DFT results

intermetallic YRhPdIn (space group F-43m, #216), neutral antisite In on the Rh sublattice, simulation box of 32 atoms / r²SCAN+SOC / density of states within about 0.4 eV of the Fermi level: 0.531 states/eV per atom
Y4AgSeS2 (space group P2/m), Te substituting for S (site 2 of 2), 1 in 8 / DFT (LDA) / density of states within about 0.4 eV of the Fermi level: 0.543 states/eV per atom
Pd6NiCu (space group C2/m), neutral Pd-on-Cu antisite, 32-atom cell / DFT-PBEsol / density of states within about 0.4 eV of the Fermi level: 1.473 states/eV per atom / spin polarisation near the Fermi level: -26.96 % / net spin moment of the cell: 9.12 μB / largest spin moment on one atom: 0.907 μB
Zr2Ti4NbN7 (space group R-3m) / MN15-L / density of states within about 0.4 eV of the Fermi level: 0.367 states/eV per atom
intermetallic Pt2Pd13 (space group P-1, #2) / DFT-r2SCAN / density of states within about 0.4 eV of the Fermi level: 1.673 states/eV per atom
intermetallic Mg14GaSn (space group Amm2, #38), neutral antisite Ga on the Mg sublattice (site 2 of 7), simulation box of 32 atoms / DFT (LDA) / density of states within about 0.4 eV of the Fermi level: 0.360 states/eV per atom
ordered Ta0.5Nb0.5C (space group P-1, #2), neutral C vacancy (site 5 of 5), simulation box of 32 atoms / optB88-vdW / density of states within about 0.4 eV of the Fermi level: 0.356 states/eV per atom
intermetallic MnCoNi6 (space group C2/m, #12), neutral H interstitial defect, simulation box of 32 atoms / DFT (LDA) / density of states within about 0.4 eV of the Fermi level: 1.418 states/eV per atom / spin polarisation near the Fermi level: -30.06 % / net spin moment of the cell: 31.36 μB / largest spin moment on one atom: 2.974 μB
TiTa2Nb6 (space group C2/m) / HISS / density of states within about 0.4 eV of the Fermi level: 1.081 states/eV per atom
intermetallic Ca2RhAl3 (space group P63/mmc, #194) / DFT-PBEsol / density of states within about 0.4 eV of the Fermi level: 0.497 states/eV per atom
intermetallic Ca4RhPd3 (space group P4/mmm, #123), neutral Rh vacancy, simulation box of 32 atoms / rev-vdW-DF2 / density of states within about 0.4 eV of the Fermi level: 0.393 states/eV per atom
magnesium yttrium tin nitride Mg2YSnN (space group P4/mmm, #123), neutral C interstitial defect, simulation box of 30 atoms / DFT-PBEsol / density of states within about 0.4 eV of the Fermi level: 0.119 states/eV per atom
zirconium copper phosphide Zr3CuP (space group Cmcm, #63) / DFT-PBEsol / density of states within about 0.4 eV of the Fermi level: 0.830 states/eV per atom
intermetallic CaMgAgAu4 (space group I-4m2, #119) / BEEF-vdW / density of states within about 0.4 eV of the Fermi level: 0.309 states/eV per atom / energy of mixing from CaMgAg5 and CaMgAu5 in the I-4m2 structure: -43.83 meV/atom
Bi2O2Te (space group I4/mmm), Co substituting for Bi, 1 in 10 / DFT-PBEsol / density of states within about 0.4 eV of the Fermi level: 0.270 states/eV per atom / spin polarisation near the Fermi level: -23.87 % / net spin moment of the cell: 3.126 μB / largest spin moment on one atom: 2.419 μB
platinum nickel silicide PtNiSi (space group P4/nmm, #129) / optB88-vdW / density of states within about 0.4 eV of the Fermi level: 0.183 states/eV per atom
SrPdAg4 (space group F-43m), neutral O interstitial, 24-atom cell / DFT-PBEsol / density of states within about 0.4 eV of the Fermi level: 0.293 states/eV per atom
AuAg7 (space group Fm-3m), Mg substituting for Ag (next to 12 Ag), 1 in 28 / DFT-PBEsol / density of states within about 0.4 eV of the Fermi level: 0.275 states/eV per atom
yttrium silicide Y5Si3 (space group P63/mcm, #193), Au at the Si position, substituted fraction x = 1/12 / DFT-r2SCAN / density of states within about 0.4 eV of the Fermi level: 0.637 states/eV per atom
CrInFBr2 (space group P4/mmm, #123), neutral Cr vacancy, simulation box of 30 atoms / r²SCAN+rVV10 / density of states within about 0.4 eV of the Fermi level: 0.083 states/eV per atom / spin polarisation near the Fermi level: 98.04 % / net spin moment of the cell: 18 μB / largest spin moment on one atom: 3.149 μB
intermetallic Mn3Pd4In (space group I4/mmm, #139) / SOGGA / density of states within about 0.4 eV of the Fermi level: 0.405 states/eV per atom / largest spin moment on one atom: 3.812 μB
orthorhombic CuLa2O4, K at the La position, substituted fraction x = 1/8 / DFT-HSE06 / density of states within about 0.4 eV of the Fermi level: 0.086 states/eV per atom
intermetallic Ni2PtAgCu4 (space group Pmm2, #25) / optPBE-vdW / density of states within about 0.4 eV of the Fermi level: 0.883 states/eV per atom / energy of mixing from Ni3AgCu4 and Pt3AgCu4 in the Pmm2 structure: -17.95 meV/atom
titanium nitride Ti2N (space group P-3m1, #164), C at the N position, substituted fraction x = 1/9 / DFT-r2SCAN / density of states within about 0.4 eV of the Fermi level: 0.766 states/eV per atom
titanium niobium germanide Ti3Nb2Ge3 (space group P63/mcm, #193), Hf at the Ti position, substituted fraction x = 1/12 / DFT-HSE06 / density of states within about 0.4 eV of the Fermi level: 0.495 states/eV per atom
VMoS3Te (space group P-6m2, #187), neutral S vacancy (site 3 of 3), simulation box of 36 atoms / rVV10 / density of states within about 0.4 eV of the Fermi level: 0.417 states/eV per atom / spin polarisation near the Fermi level: -13.44 % / net spin moment of the cell: 3.111 μB / largest spin moment on one atom: 0.706 μB
praseodymium boride PrB4 (space group P4/mbm, #127) / r²SCAN+SOC / density of states within about 0.4 eV of the Fermi level: 0.345 states/eV per atom / largest spin moment on one atom: 1.842 μB / largest orbital moment on one atom, in size: 0.432 μB
CsCl-type AlFe, Ga at the Fe position, substituted fraction x = 1/16 / DFT-PBEsol / density of states within about 0.4 eV of the Fermi level: 1.041 states/eV per atom / spin polarisation near the Fermi level: -49.66 % / net spin moment of the cell: 8.351 μB / largest spin moment on one atom: 1.278 μB
LaGa2 (space group Fd-3m) / MS-PBEl / density of states within about 0.4 eV of the Fermi level: 0.541 states/eV per atom
Hf4Zr4C7N (space group Cm) / BEEF-vdW / density of states within about 0.4 eV of the Fermi level: 0.168 states/eV per atom
6R-TaS2 (space group R3m), Ge substituting for S (site 3 of 4), 1 in 16 / HSE06+D3(BJ) / density of states within about 0.4 eV of the Fermi level: 0.332 states/eV per atom
intermetallic SrCa2Pd2 (space group P4/mbm, #127) / r²SCAN+D3(BJ) / density of states within about 0.4 eV of the Fermi level: 0.405 states/eV per atom